Computed values

We ran rev-vdW-DF2 on a 2D form of CoCl₂ (bilayer, 0° twist, Cl atop Co) and found that its a is 3.475 Å, its mean NN distance is 2.415 Å, its out-of-plane distance between the outermost atoms is 8.453 Å and its distance between the centres of the two layers is 5.762 Å.
When a 2D form of PbSe is calculated with rev-vdW-DF2, the a is 4.025 Å, the mean NN distance is 2.805 Å and the out-of-plane distance between the outermost atoms is 1.570 Å.
We ran PBE+D3(BJ) on a 2D form of Cd₂AsI and found that its a is 4.505 Å, its mean NN distance is 2.692 Å and its out-of-plane distance between the outermost atoms is 4.126 Å.
When a sheet of BiSbSe2Te (two layers, parallel, Se over Te) is calculated with r²SCAN+D3(BJ), the a is 4.164 Å, the mean NN distance is 2.898 Å, the out-of-plane distance between the outermost atoms is 17.10 Å and the distance between the centres of the two layers is 9.905 Å.
We ran PBE+D3(BJ) on MoReS2Se2 (Cm) and found that its a is 12.50 Å, its lattice parameter b is 3.171 Å, its lattice constant c is 5.559 Å, its ρ is 7.690 g/cm³, its mean NN distance is 2.428 Å and its lattice angle β of the conventional cell is 98.73 °.
We ran DFT-r2SCAN on ZnSnSb₂ (I4̄2d, #122) and found that its a is 6.313 Å, its lattice constant c is 12.67 Å, its ρ is 5.623 g/cm³, its mean NN distance is 2.693 Å and its Sb–neighbour distance averaged over the 4 closest atoms is 2.740 Å. Measurements on it find a = 6.273, c = 12.546 Å (chalcopyrite, 298 K) and a density of 5.752 g/cm³ (chalcopyrite, X-ray).
When a 2D form of CdI₂ (bilayer, 180° twist, I on top of I) is calculated with PBE+D3(BJ), the a is 4.234 Å, the mean NN distance is 2.999 Å, the out-of-plane distance between the outermost atoms is 11.09 Å and the distance between the centres of the two layers is 7.608 Å.
When a 2D form of ZrSSe (two monolayers stacked with a 180° twist, sulfur above zirconium) is calculated with PBE+D3(BJ), the a is 3.696 Å, the mean NN distance is 2.601 Å, the out-of-plane distance between the outermost atoms is 9.050 Å and the distance between the centres of the two layers is 5.997 Å.